Computed values

With PBEsol, we obtain for a (110) film of NiFe (about 10 Å thick ({110} on the underlying cubic axes), with Mo for the outermost Fe) a calculated band gap of 0.00 eV.

Calculations on a (100)-oriented film of Ba1 Ca4 Sr8 (about 7 Å thick (on the ordered crystal's own axes)) with HISS yield a calculated band gap of 0.00 eV.

Calculations on the (110) facet of tetragonal Ag1 Cu2 Pt1 (P4/mmm) (5.9 Å film) with HSE06 yield a calculated band gap of 0.00 eV.

With HSEsol+SOC, we obtain for a (001)-oriented film of Hf1 Mo2 Nb6 (about 9 Å thick (on the ordered crystal's own axes), with Ta for the outermost Nb) a calculated band gap of 0.00 eV.